Relaxed structures from a DFT study of Be on B's site next to C on N's site in BN (P63/mmc); at the measured lattice

They can include metastable forms, forms that only their symmetry keeps from distorting, and reference structures, such as a clean host or a free molecule. Many lattices were held, and may come from another functional. Learned potentials proposed many of the starting structures, and made any amorphous part.

A supercell with the defect (83 B, 1 Be, 1 C and 83 N atoms, net moment 2 μB), relaxed in HSE06:
168
Lattice="-8.764 6.5056 -6.661 -8.764 6.5056 6.661 8.764 6.5056 -6.661" pbc="T T T"
N 0.127 11.541 -11.653
C -1.248 13.928 -11.668
Be -1.248 12.165 -11.649
N -1.252 12.289 -8.355
B -6.259 9.398 -8.326
B -3.755 9.398 -8.334
B -1.252 9.399 -8.338
B 1.252 9.398 -8.334
B 3.756 9.398 -8.326
N -5.008 10.12 -8.33
N -2.504 10.121 -8.337
N 0 10.121 -8.337
N 2.504 10.121 -8.33
B -5.008 11.566 -8.332
B -2.505 11.566 -8.348
B 0.001 11.566 -8.348
N -6.26 12.289 -8.327
N -3.756 12.289 -8.336
B -6.26 13.735 -8.327
B -3.757 13.734 -8.336
B -1.252 13.734 -8.344
N -5.008 14.458 -8.33
N -2.504 14.457 -8.341
B -5.008 15.903 -8.327
N -6.26 16.626 -8.323
N 6.141 5.036 -4.991
N -6.196 5.067 -4.997
N -3.726 5.072 -4.997
N -1.248 5.073 -4.996
N 1.23 5.072 -4.997
N 3.7 5.067 -4.997
B -7.442 5.776 -4.995
B -4.965 5.798 -4.997
B -2.488 5.8 -4.997
B -0.008 5.8 -4.996
B 2.468 5.798 -4.997
B 4.946 5.776 -4.995
N -7.435 7.248 -4.997
N -4.966 7.247 -4.997
N -2.488 7.246 -4.996
N -0.008 7.246 -4.996
N 2.469 7.247 -4.996
N 4.939 7.248 -4.997
B -8.63 8.009 -5
B -6.201 7.978 -4.997
B -3.728 7.973 -4.996
B -1.248 7.972 -4.996
B 1.232 7.973 -4.996
B 3.705 7.978 -4.997
B 6.134 8.009 -5
N -8.726 9.447 -4.998
N -6.231 9.425 -4.997
N -3.737 9.418 -4.996
N -1.248 9.417 -4.996
N 1.241 9.418 -4.996
N 3.734 9.425 -4.997
B -10.012 10.145 -4.998
B -4.982 10.144 -4.997
B -2.493 10.141 -4.996
B -0.003 10.141 -4.996
B 2.486 10.145 -4.996
B -7.473 10.164 -4.997
N -10.012 11.584 -4.997
N -7.493 11.599 -4.997
N -4.99 11.586 -4.997
N -2.495 11.584 -4.996
N -0.001 11.584 -4.996
B -8.755 12.313 -4.997
B -6.238 12.311 -4.997
B -3.741 12.307 -4.997
B -1.248 12.306 -4.996
N -6.239 13.747 -4.997
N -3.741 13.749 -4.997
N -1.248 13.749 -4.996
N -8.756 13.753 -4.997
B -10.012 14.486 -4.996
B -7.492 14.462 -4.997
B -4.989 14.47 -4.997
B -2.495 14.472 -4.997
N -10.012 15.927 -4.995
N -7.476 15.895 -4.997
N -4.982 15.912 -4.997
B -8.721 16.628 -4.995
B -6.23 16.631 -4.997
B -2.504 2.892 -1.659
B 0.001 2.893 -1.659
N -3.756 3.615 -1.662
N -1.252 3.615 -1.657
N 1.252 3.615 -1.662
B -6.259 5.061 -1.671
B -3.756 5.061 -1.664
B -1.252 5.061 -1.661
B 1.252 5.061 -1.664
N -7.511 5.784 -1.675
N -5.007 5.784 -1.666
N -2.504 5.783 -1.661
N 0 5.783 -1.661
B -7.511 7.228 -1.675
B -5.007 7.23 -1.666
B -2.503 7.23 -1.66
B 0 7.23 -1.66
N -8.764 7.952 -1.68
N -6.259 7.952 -1.669
N -3.756 7.952 -1.662
N -1.252 7.952 -1.659
N 1.252 7.952 -1.662
B -11.268 9.398 -1.673
B -8.763 9.398 -1.674
B -6.259 9.398 -1.666
B -3.755 9.398 -1.658
B -1.252 9.399 -1.653
B 1.252 9.398 -1.658
N -12.52 10.12 -1.67
N -10.016 10.12 -1.676
N -7.512 10.12 -1.67
N -5.008 10.121 -1.662
N -2.504 10.121 -1.655
N 0 10.121 -1.655
B -15.023 11.566 -1.66
B -12.52 11.567 -1.668
B -10.016 11.567 -1.671
B -7.512 11.567 -1.668
B -5.008 11.566 -1.66
N -13.771 12.289 -1.665
N -11.268 12.289 -1.67
N -8.764 12.289 -1.67
N -6.26 12.289 -1.665
N -3.756 12.289 -1.656
B -13.771 13.735 -1.666
B -11.267 13.736 -1.671
B -8.764 13.736 -1.671
B -6.26 13.735 -1.666
B -3.757 13.734 -1.657
N -15.023 14.458 -1.663
N -12.52 14.458 -1.669
N -10.016 14.458 -1.672
N -7.512 14.458 -1.669
N -5.008 14.458 -1.663
N -2.504 14.457 -1.652
B -2.505 11.566 -1.645
B 0.001 11.566 -1.645
N -1.252 12.289 -1.639
B -1.252 13.734 -1.65
N -2.534 2.942 1.663
B -3.787 3.659 1.664
N -6.27 5.08 1.665
N -3.767 5.094 1.664
B -7.519 5.801 1.665
B -5.022 5.805 1.665
B -2.505 5.807 1.664
N -7.519 7.243 1.665
N -5.022 7.242 1.664
N -2.504 7.247 1.664
B -8.766 7.966 1.665
B -6.271 7.965 1.664
B -3.768 7.957 1.664
N -11.256 9.409 1.665
N -8.768 9.409 1.665
N -6.279 9.406 1.664
N -3.784 9.39 1.664
B -12.501 10.133 1.664
B -10.012 10.134 1.665
B -7.523 10.133 1.664
B -5.031 10.125 1.664
B -2.539 10.123 1.667
N -7.511 5.784 5.005
B -7.511 7.228 5.004
N -8.763 7.952 5.009

A supercell with the defect (83 B, 1 Be, 1 C and 83 N atoms), relaxed in HSE06:
168
Lattice="-8.764 6.5056 -6.661 -8.764 6.5056 6.661 8.764 6.5056 -6.661" pbc="T T T"
N -1.193 13.814 -12.01
B -2.505 11.567 -8.36
B -0.003 11.567 -8.353
N -3.757 12.289 -8.356
N -1.253 12.289 -8.359
B -3.756 13.735 -8.357
B -1.253 13.734 -8.36
N -2.505 14.457 -8.356
B -6.261 9.4 -8.33
B -3.757 9.399 -8.338
B -1.255 9.398 -8.344
B 1.25 9.399 -8.343
B 3.755 9.4 -8.344
N -5.009 10.121 -8.337
N -2.505 10.121 -8.346
N -0.002 10.121 -8.349
N 2.503 10.121 -8.346
B -5.008 11.568 -8.348
N -6.261 12.291 -8.339
B -6.26 13.736 -8.338
N -5.009 14.458 -8.342
B -5.007 15.903 -8.332
N -6.261 16.627 -8.311
B 5.032 5.753 -5.15
C -8.688 18.051 -5.25
N 5.045 7.217 -5.129
B -8.746 7.998 -5.097
B 6.309 7.954 -5.144
N -6.23 5.093 -5.007
N -3.733 5.078 -5.004
N -1.235 5.07 -4.994
N 1.264 5.062 -4.986
N 3.761 5.052 -5.009
B -4.973 5.812 -5.002
B -2.48 5.798 -4.997
B 0.019 5.789 -4.99
B 2.521 5.779 -4.996
B -7.449 5.872 -4.975
N -2.478 7.243 -4.992
N 0.023 7.234 -4.991
N 2.529 7.226 -5.01
N -7.467 7.293 -4.951
N -4.976 7.255 -4.975
B 3.794 7.938 -5.041
B -6.219 7.997 -4.956
B -3.724 7.973 -4.983
B -1.225 7.962 -4.991
B 1.279 7.951 -4.997
N -8.733 9.437 -4.995
N -6.224 9.435 -4.971
N -3.728 9.418 -4.982
N -1.229 9.407 -4.988
N 1.272 9.397 -4.993
N 3.778 9.388 -5.005
B -9.998 10.133 -4.994
B -7.484 10.149 -4.971
B -4.977 10.148 -4.981
B -2.478 10.136 -4.987
B 0.023 10.124 -4.988
B 2.526 10.112 -4.991
N -10.002 11.575 -4.97
N -7.489 11.589 -4.973
N -4.984 11.59 -4.988
N -2.485 11.582 -4.987
N 0.015 11.57 -4.982
B -8.75 12.294 -4.968
B -6.239 12.306 -4.986
B -3.735 12.309 -4.993
B -1.234 12.299 -4.991
N -8.755 13.736 -4.963
N -6.244 13.75 -4.999
N -1.241 13.744 -4.988
N -3.743 13.755 -4.997
B -7.503 14.454 -4.995
B -4.996 14.476 -4.999
B -2.491 14.472 -4.995
N -7.509 15.903 -5.002
N -5.004 15.926 -4.999
B -8.799 16.564 -4.963
B -6.255 16.648 -5.003
B -10.023 14.435 -4.944
N -10.038 15.867 -4.942
B -2.506 2.897 -1.675
B -0.001 2.897 -1.667
N -3.758 3.617 -1.683
N -1.253 3.618 -1.672
N 1.251 3.617 -1.672
B -6.262 5.062 -1.68
B -3.758 5.063 -1.674
B -1.253 5.064 -1.668
B 1.252 5.063 -1.673
N -7.513 5.784 -1.688
N -5.01 5.785 -1.674
N -2.505 5.786 -1.668
N -0.001 5.786 -1.666
B -7.515 7.231 -1.685
B -5.01 7.231 -1.67
B -2.506 7.231 -1.663
B -0.001 7.231 -1.661
N -8.766 7.952 -1.688
N -6.262 7.953 -1.672
N -3.758 7.953 -1.668
N -1.253 7.955 -1.655
N 1.251 7.954 -1.664
B -11.269 9.397 -1.684
B -8.766 9.397 -1.68
B -6.263 9.398 -1.671
B -3.76 9.398 -1.664
N -12.521 10.121 -1.671
N -10.017 10.12 -1.676
N -7.514 10.121 -1.673
N -5.01 10.121 -1.669
B -12.521 11.566 -1.665
B -10.018 11.566 -1.669
B -7.514 11.566 -1.673
B -5.013 11.566 -1.673
N -13.774 12.29 -1.657
N -11.27 12.289 -1.663
N -8.766 12.289 -1.668
N -6.262 12.29 -1.679
N -3.759 12.291 -1.661
B -13.773 13.736 -1.659
B -11.27 13.735 -1.666
B -8.766 13.735 -1.671
B -6.262 13.736 -1.679
B -3.76 13.738 -1.664
N -15.026 14.458 -1.656
N -12.522 14.458 -1.664
N -10.018 14.458 -1.67
N -7.514 14.458 -1.678
N -5.01 14.459 -1.685
N -2.506 14.461 -1.661
B -1.255 9.398 -1.635
B 1.253 9.398 -1.647
N -2.506 10.122 -1.645
N -0.002 10.123 -1.614
B -15.023 11.566 -1.645
B -2.523 11.56 -1.573
B -1.255 13.756 -1.575
B 0.009 11.562 -1.542
N -1.26 12.295 -1.409
Be -1.306 12.328 0.685
N -2.542 11.495 1.3
B -2.53 10.107 1.566
N -2.483 2.9 1.656
B -3.737 3.608 1.672
N -6.248 5.054 1.683
N -3.747 5.053 1.69
B -7.497 5.782 1.681
B -4.999 5.774 1.691
B -2.498 5.775 1.696
N -7.505 7.228 1.682
N -5.009 7.217 1.699
N -2.507 7.212 1.705
B -6.255 7.948 1.688
B -3.76 7.937 1.702
B -8.753 7.957 1.675
N -11.259 9.412 1.663
N -8.757 9.402 1.674
N -6.26 9.392 1.681
N -3.769 9.373 1.674
B -12.507 10.139 1.659
B -10.004 10.13 1.667
B -7.504 10.122 1.677
B -5.008 10.113 1.664
N -7.514 5.785 5.046
B -7.512 7.233 5.024
N -8.765 7.955 5.013
